Calculated properties

Formula, Space group, Theory, Lattice constant a [Å], Lattice constant c [Å], Density [g/cm³], Mean distance to the nearest neighbour [Å]
trigonal NbMoSe2Te2, P3m1, r2SCAN+rVV10, 3.501, 13.60, 6.927, 2.635